DFT results

According to HSE06, BaMn2Pb2 in I4/mmm (on the lattice of BaMn2Sn2) has a net magnetization of 0.00 Bohr magnetons per atom. At the PBEsol level, Pd3Au2Ga2 in C2/m (-3% [001] uniaxial strain) (remark: doubtful: the cells may differ in a second way, such as a distortion that only some of them made, so their differences needn't come from the stated change) shows a volume of 15.6 Å³ per atom.